With PBEsol on HSE06 geometries, we obtain for an arsenic dopant on a silicon site in β-silicon nitride (charge -2, spin 1/2, about C1 symmetry, nucleus: N with 2 Si at 1.71 Å and 1 As at 1.91 Å, 1.91 Å from the atom with the most spin) (remark: this charge is never the stable one) an isotropic hyperfine parameter A_iso of ¹⁴N of 0.50 MHz, a ¹⁴N anisotropic hyperfine constant b (A∥ = a + 2b) of 2.36 MHz, a ¹⁴N quadrupole coupling constant e²qQ/h of -2.76 MHz and a N↑ − N↓ in the atom's Voronoi cell of 0.052 electrons.